[DFT (r2SCAN)] YMnAl11 in C2/m: slope of ln(magnetic moment) vs. ln(volume) = 2.18, hydrostatic bulk modulus = 86.1 GPa
[DFT (r2SCAN)] Ga₂Pt₄ScY in P-6m2, No. 187: calculated electronic band gap = 0.00 eV